- gaseous GaMe(OEt), name: ethoxo(methyl)gallium: ωB97M-V//ωB97X-D3(BJ) (remark: not checked against measurements) vertical ionization energy 7.55 eV, adiabatic ionisation energy 6.40 eV, vertical electron affinity EA_v 1.03 eV, adiabatic electron affinity (AEA) 1.50 eV, anion VDE 1.77 eV
- gaseous SnMe3(acac), name: (acetylacetonato)trimethyltin: r²SCAN-D4//ωB97X-D3(BJ) (remark: not checked against measurements) vertical ionization energy 8.01 eV, adiabatic ionisation energy 7.23 eV, adiabatic electron affinity (AEA) 0.38 eV, anion VDE 0.70 eV
- gaseous SiMe3Cl, name: chlorotrimethylsilane: PBE0-D3(BJ)//ωB97X-D3(BJ) (remark: not checked against measurements) vertical ionization energy 10.24 eV, adiabatic ionisation energy 9.61 eV
- gaseous SnHI2, name: hydridodiiodotin: r²SCAN-D4//ωB97X-D3(BJ) (remark: not checked against measurements) vertical ionization energy 8.21 eV, adiabatic ionisation energy 7.68 eV, adiabatic electron affinity (AEA) 3.23 eV
- gaseous ClNO2, name: nitryl chloride: PBE0-D3(BJ)//ωB97X-D3(BJ) (remark: not checked against measurements) vertical ionization energy 12.09 eV, AIE (cation is a loosely bound fragment complex) 10.95 eV, vertical electron affinity EA_v 0.56 eV, AEA to a markedly elongated anion structure 2.55 eV, vertical detachment energy (VDE) of the highly stretched anion 3.81 eV
- gaseous ZrCl2(NMe2)2, name: dichlorobis(dimethylamido)zirconium: B2GP-PLYP-D3(BJ)//ωB97X-D3(BJ) (remark: not checked against measurements) vertical ionization energy 8.56 eV, adiabatic ionisation energy 7.82 eV, adiabatic electron affinity (AEA) 0.39 eV, anion VDE 1.00 eV
- gaseous VF5, name: vanadium pentafluoride: PBE0-D3(BJ)//ωB97X-D3(BJ) (remark: not checked against measurements) vertical ionization energy 14.63 eV, adiabatic ionisation energy 12.94 eV, vertical electron affinity EA_v 3.65 eV, adiabatic electron affinity (AEA) 4.22 eV, anion VDE 4.76 eV
- gaseous RhCl(NH2), name: amidochlororhodium: r²SCAN-D4//ωB97X-D3(BJ) (remark: not checked against measurements; a ground state's spin is unsure) vertical ionization energy 8.55 eV, adiabatic ionisation energy 8.41 eV, vertical electron affinity EA_v 1.76 eV, adiabatic electron affinity (AEA) 2.33 eV
- gaseous Mo(NtBu)2Cl2, name: bis(tert-butylimido)dichloromolybdenum: B2GP-PLYP-D3(BJ)//ωB97X-D3(BJ) (remark: not checked against measurements; spin-contaminated) vertical ionization energy 9.38 eV, adiabatic ionisation energy 8.70 eV
- gaseous PMe, name: methylphosphorus: PBE0-D3(BJ)//ωB97X-D3(BJ) (remark: not checked against measurements) vertical ionization energy 9.10 eV, adiabatic ionisation energy 8.90 eV, vertical electron affinity EA_v 0.47 eV, adiabatic electron affinity (AEA) 0.54 eV, anion VDE 0.55 eV
- gaseous Ga(SiMe3)Cl2, name: dichloro(trimethylsilyl)gallium: B2GP-PLYP-D3(BJ)//ωB97X-D3(BJ) (remark: not checked against measurements) vertical ionization energy 9.57 eV, adiabatic ionisation energy 8.77 eV, vertical electron affinity EA_v 0.20 eV, adiabatic electron affinity (AEA) 1.14 eV, anion VDE 2.18 eV
- gaseous SnH2(NHMe2), name: (dimethylamine)dihydridotin: B2GP-PLYP-D3(BJ)//ωB97X-D3(BJ) (remark: not checked against measurements) vertical ionization energy 7.58 eV, adiabatic ionisation energy 7.06 eV, adiabatic electron affinity EA_ad (anion fragments into a weakly bound complex) 0.33 eV, E(neutral) − E(anion) at the optimised anion geometry (weakly bound fragments) 1.37 eV
- gaseous IrClBr3, name: tribromochloroiridium: CCSD(T)//ωB97X-D3(BJ) (remark: not checked against measurements; a ground state's spin is unsure) vertical ionization energy 9.10 eV, adiabatic ionisation energy 8.84 eV, vertical electron affinity EA_v 3.55 eV, adiabatic electron affinity (AEA) 4.51 eV
- gaseous RuClBr, name: bromochlororuthenium: ωB97M-V//ωB97X-D3(BJ) (remark: not checked against measurements) vertical ionization energy 10.08 eV, adiabatic ionisation energy 9.59 eV, vertical electron affinity EA_v 2.73 eV, adiabatic electron affinity (AEA) 2.82 eV, anion VDE 2.87 eV
- gaseous La(NH2)3, name: triamidolanthanum: B2GP-PLYP-D3(BJ)//ωB97X-D3(BJ) (remark: not checked against measurements) vertical ionization energy 8.11 eV, adiabatic ionisation energy 7.59 eV, adiabatic electron affinity (AEA) 0.26 eV, anion VDE 0.41 eV
- gaseous GaH3(NMe3), name: trihydrido(trimethylamine)gallium: r²SCAN-D4//ωB97X-D3(BJ) (remark: not checked against measurements) vertical ionization energy 9.40 eV, adiabatic ionisation energy 8.51 eV